Formula & Space group & experimental value & Method & Remark & ΔH$_{f}$ [eV atom⁻¹] \\
\hline
double perovskite Sr$_{2}$LuNbO$_{6}$ & - & - & MACE-MPA-0 (machine-learned potential) & - & -3.27 \\
Ag$_{4}$TaNb$_{3}$O$_{12}$ & Im$\bar{3}$m & - & SevenNet-l3i5 (machine-learned potential) & - & -1.79 \\
PtCu$_{5}$Ni & P1 & - & HSE06 & doubtful: it includes the strain energy of another functional's geometry & -0.05 \\
Hf$_{5}$ZrC$_{2}$P$_{2}$ & Amm2 & - & PET-OMAD-S (machine-learned potential) & - & -1.11 \\
α-iron disilicide & - & formation enthalpy -77.8 kJ/mol (tetragonal) & LDA & doubtful: it includes the strain energy of another functional's geometry & -0.44 \\
V$_{2}$Pd$_{3}$ & Cmcm & - & PBEsol & - & -0.21 \\
TeP$_{2}$O$_{6}$F$_{2}$ & P$\bar{3}$ & - & r²SCAN+D3(BJ) & - & -2.12 \\
TiMnSb & P4/nmm & - & r²SCAN+rVV10 & doubtful: it includes the strain energy of another functional's geometry & -0.25 \\
Cs2AgGaCl6 & Fm-3m & - & PBEsol & - & -1.43 \\
TiRh$_{2}$Sn & I4/mmm & - & r2SCAN & - & -0.79 \\
TaNb5S8 & Pm & - & rMS-RPBEl & doubtful: it includes the strain energy of another functional's geometry & -1.04 \\
HfZrNbVN4 & P1 & - & HSE06 & - & -1.46 \\